ωB97M-V//ωB97X-D3(BJ) run on gas-phase dissociative electron attachment e⁻ + Te(vinyl)Cl → Te(vinyl)⁻ + Cl (remark: not checked against measurements) finished: 0 K thermochemical threshold energy = 0.69 eV
CCSD(T)//ωB97X-D3(BJ) run on electron-induced heterolytic cleavage of gas-phase AgS into the Ag cation and the S anion (remark: not checked against measurements) finished: 0 K thermochemical threshold energy = 7.75 eV
r2SCAN-D4//ωB97X-D3(BJ) run on gas-phase ion-pair formation e⁻ + HfF3(NMe2) → HfF2(NMe2)⁺ + F⁻ + e⁻ (remark: not checked against measurements) finished: 0 K thermochemical threshold energy = 10.40 eV
PBE0-D3(BJ)//ωB97X-D3(BJ) run on MoClBr⁺ formation from gas-phase MoCl2Br (e⁻ + MoCl2Br → MoClBr⁺ + Cl + 2e⁻) (remark: not checked against measurements) finished: 0 K thermochemical threshold energy = 12.46 eV
B2GP-PLYP-D3(BJ)//ωB97X-D3(BJ) run on gas-phase ion-pair formation e⁻ + TeCl(NHMe) → Te(NHMe)⁺ + Cl⁻ + e⁻ (remark: not checked against measurements; a ground state's spin is unsure) finished: 0 K thermochemical threshold energy = 6.90 eV
B2GP-PLYP-D3(BJ)//ωB97X-D3(BJ) run on dissociative electron ionisation of an isolated PtCl4 molecule giving neutral PtCl3, Cl⁺ and 2 outgoing electrons (remark: not checked against measurements) finished: 0 K thermochemical threshold energy = 14.83 eV
CCSD(T)//ωB97X-D3(BJ) run on gas-phase dissociative ionization e⁻ + AlH(OMe) → Al(OMe) + H⁺ + 2 e⁻ (remark: not checked against measurements) finished: 0 K thermochemical threshold energy = 15.01 eV
CCSD(T)//ωB97X-D3(BJ) run on gas-phase negative ion formation via e⁻ + CrCl2 → CrCl⁻ + Cl (remark: not checked against measurements; a ground state's spin is unsure) finished: 0 K thermochemical threshold energy = 2.81 eV
B2GP-PLYP-D3(BJ)//ωB97X-D3(BJ) run on the gas-phase dissociative electron attachment e⁻ + SnH2(NH2) → SnH2⁻ + NH2 (remark: not checked against measurements) finished: 0 K thermochemical threshold energy = 0.94 eV
PBE0-D3(BJ)//ωB97X-D3(BJ) run on the gas-phase dissociative ionization e⁻ + Me2SO → CH3SO⁺ + CH3 + 2 e⁻, parent molecule: dimethyl sulfoxide (remark: not checked against measurements) finished: 0 K thermochemical threshold energy = 11.31 eV
ωB97M-V//ωB97X-D3(BJ) run on gas-phase dissociative electron attachment e⁻ + Ta(NEt)Br3 → Ta(NEt)Br2 + Br⁻ (remark: not checked against measurements) finished: 0 K thermochemical threshold energy = 0.89 eV
ωB97M-V//ωB97X-D3(BJ) run on Cl⁻ + SF⁺ ion-pair channel of gas-phase SFCl under electron impact (remark: not checked against measurements) finished: 0 K thermochemical threshold energy = 9.41 eV
B2GP-PLYP-D3(BJ)//ωB97X-D3(BJ) run on gas-phase dissociative ionization e⁻ + Mo(NtBu)(OH) → Mo(NtBu)⁺ + OH + 2 e⁻ (remark: not checked against measurements; spin-contaminated) finished: 0 K thermochemical threshold energy = 11.12 eV
ωB97M-V//ωB97X-D3(BJ) run on reaction Si(CF3)(g) + e⁻ → Si⁻(g) + CF3(g) (remark: not checked against measurements) finished: 0 K thermochemical threshold energy = 1.65 eV
ωB97M-V//ωB97X-D3(BJ) run on gas-phase DEA channel Y(SiH3)Cl2 + e⁻ → YCl2⁻ + SiH3 (remark: not checked against measurements) finished: 0 K thermochemical threshold energy = 0.92 eV
r2SCAN-D4//ωB97X-D3(BJ) run on loss of O⁻ from MoO2ClI on gas-phase electron attachment to leave neutral MoOClI (remark: not checked against measurements) finished: 0 K thermochemical threshold energy = 4.87 eV
PBE0-D3(BJ)//ωB97X-D3(BJ) run on dissociative electron capture by Ga(NH2)3 in the gas phase giving Ga(NH2)2 + NH2⁻ (remark: not checked against measurements) finished: 0 K thermochemical threshold energy = 3.14 eV
PBE0-D3(BJ)//ωB97X-D3(BJ) run on gas-phase dissociative electron attachment e⁻ + GeMe3(acac) → GeMe3 + acac⁻, acac: acetylacetonato (remark: not checked against measurements) finished: 0 K thermochemical threshold energy = 0.52 eV
PBE0-D3(BJ)//ωB97X-D3(BJ) run on dissociative electron ionisation of an isolated BClBr2 molecule giving neutral BClBr, Br⁺ and 2 outgoing electrons (remark: not checked against measurements) finished: 0 K thermochemical threshold energy = 15.96 eV
PBE0-D3(BJ)//ωB97X-D3(BJ) run on gas-phase ion-pair formation e⁻ + InMe(NMe3) → InMe⁻ + NMe3⁺ + e⁻ (remark: not checked against measurements) finished: 0 K thermochemical threshold energy = 7.81 eV
CCSD(T)//ωB97X-D3(BJ) run on Au⁺ + OH⁻ ion-pair channel in electron collisions with gas-phase Au(OH) (remark: not checked against measurements) finished: 0 K thermochemical threshold energy = 9.75 eV
CCSD(T)//ωB97X-D3(BJ) run on gas-phase ion-pair formation e⁻ + SiH3(CH2tBu) → SiH3⁻ + CH2tBu⁺ (rearranged) + e⁻ (remark: not checked against measurements) finished: 0 K thermochemical threshold energy = 8.85 eV
PBE0-D3(BJ)//ωB97X-D3(BJ) run on the gas-phase ion-pair formation e⁻ + TiCpF2 → TiF2⁺ + Cp⁻ + e⁻ (remark: not checked against measurements) finished: 0 K thermochemical threshold energy = 10.25 eV
ωB97M-V//ωB97X-D3(BJ) run on the gas-phase dissociative electron attachment e⁻ + n-C3F7OCH3 → C2F5⁻ + CH3OCF2, parent molecule: heptafluoropropyl methyl ether (remark: not checked against measurements) finished: 0 K thermochemical threshold energy = 2.04 eV
PBE0-D3(BJ)//ωB97X-D3(BJ) run on gas-phase dissociative electron attachment e⁻ + Rh(iPr-amd)(CO) → Rh(iPr-amd)⁻ + CO, iPr-amd: N,N'-diisopropylacetamidinato (remark: not checked against measurements; a ground state's spin is unsure) finished: 0 K thermochemical threshold energy = 2.07 eV
B2GP-PLYP-D3(BJ)//ωB97X-D3(BJ) run on gas-phase dissociative electron attachment e⁻ + In(dmae) → In + dmae⁻, dmae: 2-dimethylaminoethoxo (remark: not checked against measurements) finished: 0 K thermochemical threshold energy = 2.20 eV
B2GP-PLYP-D3(BJ)//ωB97X-D3(BJ) run on the gas-phase dissociative electron attachment e⁻ + SiOBr2 → SiBr2⁻ + O (remark: not checked against measurements) finished: 0 K thermochemical threshold energy = 4.03 eV
r2SCAN-D4//ωB97X-D3(BJ) run on gas-phase dissociative ionization e⁻ + InMe2(SiH3) → InMe2 + SiH3⁺ + 2 e⁻ (remark: not checked against measurements) finished: 0 K thermochemical threshold energy = 10.80 eV
r2SCAN-D4//ωB97X-D3(BJ) run on dissociative electron ionisation of an isolated NiS molecule (products: Ni, S⁺, 2 e⁻) (remark: not checked against measurements; an electronic state is unsure) finished: 0 K thermochemical threshold energy = 14.28 eV
ωB97M-V//ωB97X-D3(BJ) run on dissociative electron ionisation of an isolated TaOBr2 molecule giving neutral TaBr2, O⁺ and 2 outgoing electrons (remark: not checked against measurements; a ground state's spin is unsure) finished: 0 K thermochemical threshold energy = 21.85 eV
r2SCAN-D4//ωB97X-D3(BJ) run on H⁻ + SiBr3⁺ ion-pair channel of gas-phase SiHBr3 under electron impact (remark: not checked against measurements) finished: 0 K thermochemical threshold energy = 10.54 eV
r2SCAN-D4//ωB97X-D3(BJ) run on gas-phase DEA channel Mo(C6H6)(CO)3 + e⁻ → Mo(C6H6)(CO)2⁻ + CO (remark: not checked against measurements) finished: 0 K thermochemical threshold energy = 1.09 eV